Q: What does DFT (r2SCAN) give for vysotskite (PdS) in P42/m?
A: The crystallographic density Dx is 6.61 g/cc, the formation energy with respect to competing phases is -128 meV atom⁻¹ and the cohesive energy is 3.99 eV atom⁻¹.
As measured, it has a density of 6.7 g/cm³ (tetragonal, 298 K) and a cohesive energy of 3.8 eV per atom.

Task: estimate the r²SCAN+rVV10 result for BaGaBi2 in I4/mmm.
Answer: crystallographic density Dx 7.93 g/cc, formation energy with respect to competing phases 78 meV atom⁻¹, cohesive energy 3.15 eV atom⁻¹ and density of states at the Fermi energy 0.31 per eV per atom